Calculated properties

With DFT-r2SCAN, we obtain for CsIF6 (R-3) (+2% biaxial strain in the (10-10) plane) (remark: without LO-TO splitting) a highest-frequency Γ mode without LO–TO splitting of 564 cm⁻¹.